Cl2 O2 Sr2 (C2/m) by HSE06 -> calculated lowest direct bandgap 5.37 eV
Ir1 Zn2 (Cmcm) by PBEsol -> atomic volume 13.5 Å³/atom
Al2 As2 Mg1 (R-3m) by r2SCAN -> heat of formation -0.47 eV/atom
As3 K1 Ni1 Ru2 (Immm) by r²SCAN+rVV10 -> atomic volume 21.9 Å³/atom
WS2:Nb (N_Nb = 10^20.6 cm⁻³, T_growth = 1100 °C, anion share = 0.8) by r²SCAN (remark: in holes, at the solubility limit) -> log10 of the doping limit in cm⁻³ 20.87
Mg3 Ni3 Tb2 (Cm) by r2SCAN -> atomic volume 19.1 Å³/atom
Na1 P4 Pd4 Rb1 (Pmc21) by r2SCAN -> heat of formation -0.52 eV/atom
neptunium diantimonide (NpSb2) (Cmce) by r2SCAN -> largest atom-resolved magnetic moment 3.77 Bohr magnetons, saturation magnetization 0.00 T, magnitude of the spin polarisation P at the Fermi energy 0.0 %, energy of the lowest non-ferromagnetic order relative to the ferromagnetic state -8 meV per magnetic atom [measured: ordered moment 1.9 μB (LaSb2 type, for Np)]
NaGa2F7 (C2) by r2SCAN -> density ρ 4.20 g cm⁻³, formation energy ΔE_cp relative to the most competing phases 9 meV atom⁻¹, energy of cohesion 4.23 eV/atom
Ca3CrN3H (P63/m), (10-11) surface, no spin by r²SCAN+rVV10 -> E_surf 1.35 J/m^2
TlAlF4 (C2/c) by r²SCAN+rVV10 -> E_ST (hole) 1.04 eV, separation between the STH level and the top of the valence band 2.53 eV, self-trapped hole (STH) migration energy 0.20 eV
C1 I1 La1 (C2/m) by vdW-DF-cx -> atomic volume 27.8 Å³/atom